{"formula": "Ga3PAs2", "sg": "I-4m2", "case": "on the lattice of Al3PAs2", "xc": "DFT (PBE)", "lowest zone-center optical phonon frequency (negative if imaginary) [cm^-1]": 72.59}
{"formula": "tetragonal NbP", "sg": "No. 109", "case": "(001) in-plane biaxial strain of +1.5%", "xc": "PET-OMat-S (machine-learned potential)", "lowest zone-center optical phonon frequency (negative if imaginary) [cm^-1]": 175.2}
{"formula": "tetragonal Ca3Zr3Sn2C2", "sg": "No. 115", "xc": "PET-MAD-S 1.6 (machine-learned potential)", "lowest zone-center optical phonon frequency (negative if imaginary) [cm^-1]": -116.6}
{"formula": "hexagonal Hf4AlN3", "sg": "No. 194", "xc": "PET-OMAD-S (machine-learned potential)", "lowest zone-center optical phonon frequency (negative if imaginary) [cm^-1]": 35.73}
{"formula": "rutile-type MnF2", "xc": "DFT (PBEsol)", "lowest zone-center optical phonon frequency (negative if imaginary) [cm^-1]": 52.37}
{"formula": "AlB2-type VB2", "sg": "P6/mmm", "case": "-3% biaxial strain in the (0001) plane, other dimensions held", "xc": "DFT (PBE)", "lowest zone-center optical phonon frequency (negative if imaginary) [cm^-1]": 507.3}
{"formula": "tetragonal InGaBi2", "sg": "No. 115", "xc": "PET-MAD-S 1.6 (machine-learned potential)", "lowest zone-center optical phonon frequency (negative if imaginary) [cm^-1]": 37.55}
{"formula": "Sr2TiPbO6", "sg": "P4/mmm", "xc": "MACE-MPA-0 (machine-learned potential)", "lowest zone-center optical phonon frequency (negative if imaginary) [cm^-1]": -236.4}
{"formula": "delafossite CuInO2", "sg": "R-3m", "case": "-0.8% biaxial strain in the (11-20) plane", "xc": "DFT (PBEsol)", "lowest zone-center optical phonon frequency (negative if imaginary) [cm^-1]": 121.8}
{"formula": "tetragonal AlBN2", "sg": "No. 115", "case": "(001) in-plane biaxial strain of -3.6%", "xc": "DFT (PBEsol)", "lowest zone-center optical phonon frequency (negative if imaginary) [cm^-1]": 412.6, "mean clamped-ion dielectric constant": 4.886, "long-wavelength index of refraction (isotropic average)": 2.211, "birefringence Δn (ne − no)": 0.057}
{"formula": "monoclinic ScSbSeTe2", "sg": "No. 8", "xc": "PET-MAD-S 1.6+D3(BJ) (machine-learned potential)", "lowest zone-center optical phonon frequency (negative if imaginary) [cm^-1]": 29.89}
{"formula": "rhombohedral ScInN2", "sg": "No. 166", "case": "(10-10) in-plane biaxial strain of +2%", "xc": "DFT (PBEsol)", "lowest zone-center optical phonon frequency (negative if imaginary) [cm^-1]": 110.2}
{"formula": "3C-SiC", "sg": "F-43m", "case": "-1.5% uniaxial strain along [001], other dimensions held", "xc": "vdW-DF-cx", "lowest zone-center optical phonon frequency (negative if imaginary) [cm^-1]": 810.3}
{"formula": "rutile MgF2", "sg": "No. 136", "case": "(001) in-plane biaxial strain of -2%", "xc": "DFT (PBE)", "lowest zone-center optical phonon frequency (negative if imaginary) [cm^-1]": 78.03, "mean clamped-ion dielectric constant": 1.979, "long-wavelength index of refraction (isotropic average)": 1.407, "birefringence Δn (ne − no)": 0.015, "measured": "unstrained MgF2 (P42/mnm): refractive index = 1.384 (middle of the visible, about 550 nm), size of the birefringence = 0.012 (single crystal, at 589.3 nm); unstrained MgF2 (rutile, P42/mnm): electronic permittivity = 1.9"}
{"formula": "hexagonal IrCu", "sg": "No. 187", "xc": "DFT (PBE)", "lowest zone-center optical phonon frequency (negative if imaginary) [cm^-1]": 97.68}
{"formula": "wurtzite InN", "xc": "BLYP", "lowest zone-center optical phonon frequency (negative if imaginary) [cm^-1]": 83.36}